Crystal & Space group & Case & experimental value & Theory & Ionization potential (IP) [eV] \\
\hline
BN (boron nitride) & Fmm2 & 2D sheet, 2 layers & - & optB88-vdW & 6.01 \\
rock-salt AgCl & Fm-3m & (001) surface, 10.9 Å film & AgCl (Fm-3m): ionisation energy 6 eV (photoemission threshold) & DFT-r2SCAN & 5.62 \\